Simulation summary

formula; space group; method; V/N [A^3/atom]
tetragonal intermetallic BaPtSn3; I4mm; HISS+SOC; 26.5
rhombohedral Nb2CSb; R-3m; r2SCAN; 16.2